{"compound": "Ag1 Cu1 Hf2", "space_group": "P4mm, no. 99", "system": "Zn substituting for Ag, site fraction 1/8", "method": "optB88-vdW", "N(E) within ~0.4 eV of EF [states/eV per atom]": 0.512}
{"compound": "TaNb4CN4", "space_group": "I4mm", "system": "neutral N vacancy (site 3 of 4), 50-atom cell", "method": "DFT-HSE06", "remark": "doubtful: the average over energy may be far from the value at the Fermi level itself, and can even change the other way", "N(E) within ~0.4 eV of EF [states/eV per atom]": 0.275}
{"compound": "Au1 Ga3 Pd4 Sr2", "space_group": "P-4m2, no. 115", "method": "HSEsol", "N(E) within ~0.4 eV of EF [states/eV per atom]": 0.380}
{"compound": "C11b Cr2Al", "space_group": "I4/mmm", "system": "Cd substituting for Al, 1 in 9", "method": "DFT-r2SCAN", "N(E) within ~0.4 eV of EF [states/eV per atom]": 0.720}
{"compound": "C5 N3 Zr8", "space_group": "R-3m, no. 166", "method": "DFT-PBEsol", "N(E) within ~0.4 eV of EF [states/eV per atom]": 0.242, "Voigt–Reuss–Hill shear modulus [GPa]": 181.2, "VRH Young's modulus [GPa]": 437.6, "elastic stiffness c11 [GPa]": 486.3, "elastic stiffness c12 [GPa]": 125.5, "elastic stiffness c13 [GPa]": 137.9}
{"compound": "AlB2-type magnesium diboride", "system": "Sn substituting for Mg, site fraction 1/24", "method": "HISS", "N(E) within ~0.4 eV of EF [states/eV per atom]": 0.152}
{"compound": "Nb9Te16Se2", "space_group": "Cm", "system": "middle pair", "method": "HSE12", "N(E) within ~0.4 eV of EF [states/eV per atom]": 0.305}
{"compound": "TaMo2", "space_group": "P4/mmm", "system": "neutral Mo vacancy (next to 8 Mo), 24-atom cell", "method": "DFT-PBEsol", "N(E) within ~0.4 eV of EF [states/eV per atom]": 0.736}
{"compound": "Bi1 Mg15", "space_group": "P-6m2, no. 187", "method": "HSE12s", "N(E) within ~0.4 eV of EF [states/eV per atom]": 0.381}
{"compound": "CaCuO2", "space_group": "P4/mmm", "system": "Rh substituting for Cu, 1 in 8", "method": "r2SCAN+D3(BJ)", "N(E) within ~0.4 eV of EF [states/eV per atom]": 0.145, "spin polarization around the Fermi energy [%]": -58.37, "total magnetic moment per cell [μB]": 2.036, "largest single-site spin moment (m_max) [μB]": 0.707}
{"compound": "PtCo7Si3Ge", "space_group": "Pm", "system": "neutral Si vacancy (site 2 of 3), 24-atom cell", "method": "DFT-PBEsol", "N(E) within ~0.4 eV of EF [states/eV per atom]": 1.085, "spin polarization around the Fermi energy [%]": -25.13, "total magnetic moment per cell [μB]": 7.878, "largest single-site spin moment (m_max) [μB]": 0.835}
{"compound": "MgLaPt4Al2", "space_group": "R-3m", "method": "r2SCAN+SOC", "N(E) within ~0.4 eV of EF [states/eV per atom]": 0.360}
{"compound": "Co4 Hf1 Y1", "space_group": "F-43m, no. 216", "system": "neutral antisite Co on the Hf sublattice, supercell of 24 atoms", "method": "DFT-r2SCAN", "N(E) within ~0.4 eV of EF [states/eV per atom]": 0.854, "spin polarization around the Fermi energy [%]": -45.62, "largest single-site spin moment (m_max) [μB]": 1.848}
{"compound": "Fe4 P2 Zr1", "space_group": "P4_2/mnm, no. 136", "system": "neutral missing Fe atom, supercell of 28 atoms", "method": "DFT-r2SCAN", "N(E) within ~0.4 eV of EF [states/eV per atom]": 0.574, "spin polarization around the Fermi energy [%]": -36.41, "total magnetic moment per cell [μB]": 35.59, "largest single-site spin moment (m_max) [μB]": 2.617}
{"compound": "Cr1 Ru1 Ta2", "space_group": "Fm-3m, no. 225", "system": "Cu substituting for Ru, site fraction 1/8", "method": "DFT-PBEsol", "N(E) within ~0.4 eV of EF [states/eV per atom]": 0.450}
{"compound": "Nb2 Pt1 S4 Se2", "space_group": "C2/m, no. 12", "method": "r2SCAN+rVV10", "N(E) within ~0.4 eV of EF [states/eV per atom]": 0.152}
{"compound": "Ag2 Al1 Y1", "space_group": "Fm-3m, no. 225", "method": "r2SCAN+D3(BJ)+SOC", "remark": "doubtful: the k-mesh, or the interpolation on it, may be too coarse", "N(E) within ~0.4 eV of EF [states/eV per atom]": 0.432}
{"compound": "Al12 Ru1", "space_group": "Im-3, no. 204", "system": "neutral missing Al atom, supercell of 26 atoms", "method": "DFT-PBEsol", "N(E) within ~0.4 eV of EF [states/eV per atom]": 0.301}
{"compound": "MnP-type platinum silicide", "system": "Li substituting for Pt, site fraction 1/16", "method": "DFT-PBEsol", "N(E) within ~0.4 eV of EF [states/eV per atom]": 0.248}
{"compound": "orthorhombic LaTiO3", "space_group": "Pnma", "system": "Br substituting for O (4-fold site), 1 in 24", "method": "DFT-PBEsol", "N(E) within ~0.4 eV of EF [states/eV per atom]": 0.485}
{"compound": "Co6 Nb1 Ti1", "space_group": "Fm-3m, no. 225", "method": "TM", "N(E) within ~0.4 eV of EF [states/eV per atom]": 1.057}
{"compound": "Al4 Au3 Ga1 La2", "space_group": "P-4m2, no. 115", "method": "HSEsol", "N(E) within ~0.4 eV of EF [states/eV per atom]": 0.340}
{"compound": "Cu4 Ni3", "space_group": "R3m, no. 160", "method": "r2SCAN+rVV10", "N(E) within ~0.4 eV of EF [states/eV per atom]": 0.711, "spin polarization around the Fermi energy [%]": -52.14, "largest single-site spin moment (m_max) [μB]": 0.727}
{"compound": "As3 Ge1 Rh6 Sr1", "space_group": "P-6m2, no. 187", "system": "neutral missing Rh atom (12-fold site), supercell of 33 atoms", "method": "DFT-r2SCAN", "N(E) within ~0.4 eV of EF [states/eV per atom]": 0.451}
{"compound": "A15 niobium-germanium", "method": "AM05", "N(E) within ~0.4 eV of EF [states/eV per atom]": 1.122}
{"compound": "La3 P2 S1", "space_group": "P-3m1, no. 164", "system": "neutral missing P atom, supercell of 54 atoms", "method": "rMS-RPBEl", "N(E) within ~0.4 eV of EF [states/eV per atom]": 0.375}
{"compound": "Co2 Zn1 Zr3", "space_group": "P4/mmm, no. 123", "system": "neutral missing Zn atom, supercell of 24 atoms", "method": "r2SCAN+rVV10", "remark": "doubtful: the cells may be in different spin or electronic states, so their differences needn't come from the stated change", "N(E) within ~0.4 eV of EF [states/eV per atom]": 0.682, "total magnetic moment per cell [μB]": 8.283}
{"compound": "Mn1 Sb2 Sc3 Zr3", "space_group": "P-62m, no. 189", "system": "Re substituting for Mn, with 25% rhenium", "method": "DFT-r2SCAN", "N(E) within ~0.4 eV of EF [states/eV per atom]": 0.840, "spin polarization around the Fermi energy [%]": 25.31, "total magnetic moment per cell [μB]": 8.317, "largest single-site spin moment (m_max) [μB]": 3.176}
{"compound": "Ag1 Cu8 Se6", "space_group": "R-3, no. 148", "system": "neutral native Cu interstitial, supercell of 30 atoms", "method": "HSE12s", "N(E) within ~0.4 eV of EF [states/eV per atom]": 0.378}
{"compound": "Ta3WS7Se", "space_group": "Cm", "method": "DFT-HSE06", "N(E) within ~0.4 eV of EF [states/eV per atom]": 0.423}
{"compound": "CuCoGaO4", "space_group": "Imma", "system": "Ni substituting for Co, 1 in 4", "method": "DFT-r2SCAN", "remark": "not the ground state; doubtful", "N(E) within ~0.4 eV of EF [states/eV per atom]": 0.279, "spin polarization around the Fermi energy [%]": -83.90, "total magnetic moment per cell [μB]": 19}
{"compound": "Sr2PdSn3", "space_group": "Fmmm", "system": "Pt substituting for Pd, 1 in 4", "method": "DFT-r2SCAN", "N(E) within ~0.4 eV of EF [states/eV per atom]": 0.413}